Computed values

Calculations on CsEuTe2 (P6_3/mmc, No. 194) with PBEsol+SOC yield a density of states within about 0.2 eV of the Fermi level of 1.389 states/eV per atom, a largest spin moment on one atom of 6.318 μB and a largest orbital moment on one atom, in size of 0.620 μB.
Calculations on RuCuAl4 (C2/m, No. 12) (-1.5% uniaxial strain along [100]) with r2SCAN meta-GGA yield a density of states within about 0.2 eV of the Fermi level of 0.194 states/eV per atom, an energy relative to the unstrained cell of 2.359 meV/atom and a uniaxial stress, positive in tension of -3.429 GPa.